{"formula": "In2Ga2STe3", "sg": "P3m1", "xc": "PBEsol+D3(BJ)", "calculated largest spacing between adjacent energy levels near the Fermi level [eV]": 0.289, "calculated E_gap (HOMO-LUMO) [eV]": 0.289}